Task: estimate the HSE06 hybrid DFT result for fluorine incorporated on the oxygen sublattice complexed with fluorine incorporated on the oxygen sublattice in rutile TiO2 (charge 0, spin 1, about C2 symmetry, nucleus: O with 3 Ti at 1.86 to 2.03 Å, 2.03 Å from the atom with the most spin, mean of 2 alike).
Answer: smallest-magnitude principal value of the ¹⁷O hyperfine tensor 0.37 MHz, ¹⁷O principal hyperfine coupling constant (middle by magnitude) 3.74 MHz, ¹⁷O A-tensor eigenvalue of largest magnitude 4.37 MHz and A_iso^core(¹⁷O) -0.48 MHz

Task: estimate the binary-encounter-Bethe (BEB) theory on G0W0 levels//ωB97X-D3(BJ) result for gaseous InH2(NHMe) (name: dihydrido(methylamido)indium) (remark: not checked against measurements).
Answer: Maxwellian-averaged ionization rate coefficient at an electron temperature of 2 eV 4.2e-16 m³/s, Maxwellian-averaged ionization rate coefficient at an electron temperature of 3 eV 2.9e-15 m³/s, Maxwellian-averaged ionization rate coefficient at an electron temperature of 5 eV 1.7e-14 m³/s and Maxwellian-averaged ionization rate coefficient at an electron temperature of 10 eV 8.1e-14 m³/s

Q: What does one-shot HSE06 on r2SCAN+rVV10 orbitals and geometries give for a free-standing (101) film of 6 cation layers cut from tetragonal (P42/nmc) ZrO2 (indexed on a 3.6 × 3.6 × 5.2 Å cell, bare, doped with 2 Ga for Zr and 1 O vacancy per 45 Å² cell, dopants in the outermost cation layer) (remark: not checked against measurements; the k-mesh can miss a band edge)?
A: The ionization energy of the surface near the dopants is 8.04 eV, the VBM depth below the far-side vacuum level is 7.90 eV, the E_vac − E_CBM at the surface near the dopants is 2.88 eV, the electron affinity (EA) at the face farther from the dopants is 2.74 eV and the calculated bandgap energy (counting any surface states) is 5.2 eV.

Task: estimate the rev-vdW-DF2 result for the reaction RuCp2* → Ru(cyclo[CCHCHCHCH])(Cp)* + H* on Al/Ru-terminated RuAl(110).
Answer: dTS(C-H), breaking bond 1.47 Å, magnitude of the TS imaginary frequency with the slab atoms held fixed 657 1/cm, net atomic Bader charges summed over the adsorbate in the transition state -0.25 e and ΔZPE‡ (forward) -0.14 eV

Q: What does PW6B95-D3(BJ)//ωB97X-D3(BJ) give for the protonolysis reaction SnHCl(g) + H2(g) → SnH2(g) + HCl(g)?
A: The H(products) − H(reactants) at 298 K is 129.5 kJ mol⁻¹.

Task: estimate the HSE06 hybrid DFT result for nitrogen on the oxygen site with added hydrogen near the interface of a-Al2O3 on a-InGaZn4O7 (6.4 Å deep in a-InGaZn4O7, measured from interface 1) (remark: one site in one model; includes a wider rearrangement of the stack; an unsure charge correction; this method missed its lab check).
Answer: E(+6/+5) − EV, with EV of amorphous InGaZn4O7 1.23 eV and E(+6/+3) − EV, with EV of amorphous InGaZn4O7 1.23 eV

Task: estimate the GGA-PBEsol result for Li at the Σ3 (111)[1-10] symmetric tilt grain boundary in fcc Cu (one solute atom per 0.66 nm²) (remark: only its sign in r2SCAN was checked against measurements).
Answer: Δ(2γ_int) per solute atom in the Rice-Wang model, solute at its most stable site on either fracture surface (negative = embrittling) -0.76 eV

Task: estimate the r2SCAN on r2SCAN+rVV10 geometries result for a free-standing (112) film of 8 cation layers cut from tetragonal (P42/nmc) ZrO2 (indexed on a 3.6 × 3.6 × 5.2 Å cell, with 2 H2O taken up on each face per 37 Å² cell) (remark: the same calculation in r2SCAN+rVV10 missed its lab check; the bare film is only metastable; it may have no barrier to the lower form; only metastable).
Answer: binding energy per adsorbed H2O relative to the pristine film (negative for favorable binding) -1.803 eV